{"formula": "hexagonal PtLaAs", "sg": "P-6m2, no. 187", "xc": "PBEsol", "bulk modulus [GPa]": 113}